1. TaMoN<sub>2</sub> [Pmm2]: DFT (LDA) N(E) within ~0.4 eV of E<sub>F</sub> 0.373 states/eV per atom
2. OsO2 [P42/mnm]: revPBE N(E) within ~0.4 eV of E<sub>F</sub> 0.547 states/eV per atom
3. orthorhombic osmium diboride, C<sub>B</sub>, 12.5% C substitution: MS2 N(E) within ~0.4 eV of E<sub>F</sub> 0.245 states/eV per atom
4. Ta<sub>3</sub>Mo<sub>3</sub>Al<sub>2</sub>C<sub>4</sub> [P3m1], Si<sub>Al</sub> (site 1 of 2), 25% Si substitution: PW91 N(E) within ~0.4 eV of E<sub>F</sub> 0.511 states/eV per atom